Calculated properties

* cubic perovskite strontium titanate, Sr-site Ir (Ir_Sr): DD-RSH-CAM (remark: spin-orbit coupling matters here, and is left out; less sure for a partly filled d or f shell; an unsure finite-size correction) charge-state transition level (5+/2+) referenced to the VBM 1.29 eV, charge-state transition level (5+/2+) under the CBM 2.98 eV
* Pt(MeCp)Me3 adsorbed on Si(111), with one Cl on each top Si atom, coverage 0.87 per nm², intact: rev-vdW-DF2//r²SCAN+rVV10 (remark: not checked against measurements) ΔE_ads (negative means binding) -0.45 eV
* Be-doped GaAlAs2 (P-4m2, 3.12% of Al sites substituted, 3.4×10²⁰ cm⁻³), ordered alloy, neutral dopants in a periodic supercell, undoped r2SCAN lattice parameters, without SOC: TASK on r²SCAN geometries (remark: not checked against measurements) CBM-referenced Gamma-valley energy of the dopant-free host 0.161 eV, Gamma-valley energy shift with respect to the CB edge due to doping 0.002 eV, energy of the conduction valley at 0.94 along Γ→M above the CBM, undoped host 0.354 eV, shift on doping of the conduction valley located 0.94 of the way from Γ to M relative to the conduction band minimum 0.004 eV
* wurtzite gallium nitride, vacancy–As defect pair (V_N–As_N), N↑ − N↓ equivalent to 0 μB at q = +3 and 1 μB at q = +2, higher-lying local minimum at q = +2: DD-r²SCAN (remark: one charge is never the lowest (negative U); such barriers missed their lab check, and real ones can be far lower) non-radiative electron-capture barrier by Marcus theory, starting from charge state +3 1.17 eV, classical hole trapping barrier from configuration-coordinate potential energy curves, defect charge +2 before capture 0.00 eV, nonradiative hole capture barrier in the Marcus approximation, charge state +2 before capture 0.00 eV